Calculated properties

* (10-12) LaPd$_{2}$In surface [P6$_{3}$/mmc, No. 194]: r2SCAN meta-GGA E$_{vac}$ − E$_{F}$ 3.50 eV